Computed values

When a surface Mo atom (bonded to H, O and 10 Mo; 1.2 Å below the adsorbate-free surface's top heavy atom; one of 2 alike) beside reacted SiHMe3 (split into C3H9Si (on O) and H (on Mo)) on p(2×1)-O/Mo(110) (0.5 ML, threefold hollow) (adsorption density 0.89 nm⁻²) is calculated with RPBE ΔSCF on r²SCAN+rVV10 geometries (remark: its lab check passed, but had no case like this; other products may be lower), the core-level Mo 3d5/2 binding energy (from the Fermi level, calibrated to one measured line) is 227.82 eV and the core-level Mo 3d5/2 binding-energy shift (relative to the substrate's own line) is -0.08 eV.